First-principles data

We ran r2SCAN on Mn3Ni2 in P4/mmm, tetragonal (remark: doubtful) and found that its formation energy is -0.2 eV/atom.
When copper aluminium disulphide in P63/mmc, hexagonal is calculated with r2SCAN, the formation energy is -0.9 eV/atom.